DFT results

α-cristobalite SiO2(101) with 4.9 F per nm², etch step (*O)3SiF + HCl(g) → (*O)2SiClF + *OH (HCl breaking the Si-O back bond), 1.63 nm² cell
functional: transition-state theory on r²SCAN+rVV10
remark: this method missed its lab check on barriers
base-10 logarithm of the reaction rate in s⁻¹ per unoccupied site, starting from the gaseous reactant at 1 Torr and 25 °C: -19.4
base-10 logarithm of the reaction rate in s⁻¹ per unoccupied site, starting from the gaseous reactant at 1 Torr and 250 °C: -10.1
base-10 logarithm of the reaction rate in s⁻¹ per unoccupied site, starting from the gaseous reactant at 1 Torr and 600 °C: -5.1
log10(k/s⁻¹) for barrier crossing from the adsorbed state at 25 °C: -14.4
log10(k/s⁻¹) for barrier crossing from the adsorbed state at 250 °C: -3.9